* Ga<sub>2</sub>N<sub>5</sub>Sc<sub>2</sub>Y [R-3m]: PET-OMat-S (machine-learned potential) bulk modulus 180 GPa
* Al<sub>2</sub>Cu<sub>6</sub>GaIn<sub>3</sub>O<sub>12</sub> [P-31m]: GGA-PBE lattice constant a 5.420 Å, lattice constant c 11.65 Å, density 5.837 g/cm³, mean distance to the nearest neighbour 1.919 Å, shortest distance from Al to its first shell of neighbours 2.005 Å, longest distance from Al to its first shell of neighbours 2.005 Å
* NbO<sub>3</sub>Pb [Pm-3m]: GGA-PBEsol lowest optical phonon at the zone centre (negative if imaginary) 34.74 cm⁻¹
* SnGeSiN4 [Cm]: GGA-PBEsol calculated smallest direct gap 1.106 eV
* CSi<sub>3</sub> [P-4m2], +1.2% biaxial strain in the (001) plane: SevenNet-0 (machine-learned potential) (remark: doubtful: it relaxed to a cell whose proportions differ from the given one's by over 8%; without LO-TO splitting) highest zone-center phonon frequency 603 cm-1
* B<sub>6</sub>Sb [R-3m]: GGA-PBE elastic Debye temperature 848.1 K
* Si<sub>4</sub>TaTi<sub>2</sub>V [Pmmm]: GGA-PBEsol density of states within about 0.2 eV of the Fermi level 0.575 states/eV per atom
* AlBCTe [P3m1]: LDA volume 14.4 Å³/atom